Computed values

The band of the C-C stretch of CH3 bonded to C (mixed with the N-C stretch of CH3 bonded to N; the higher in wavenumber of 2 such; one mode per cell) at the reacting site before the step (O)2Hf(NEtMe)2* + H2O → (O)2Hf(NEtMe)(OH)* + HNEtMe (earlier: Hf(NEtMe)4 binds at O-H and loses NEtMe as HNEtMe, then the grafted group loses NEtMe as HNEtMe to another O-H) on amorphous SiO2 with 4.1 OH per nm² (1.5 nm² cell) was studied in rev-vdW-DF2 (remark: one small patch, and a learned potential made the glass), where its mean length of the stretching bonds equals 1.524 Å.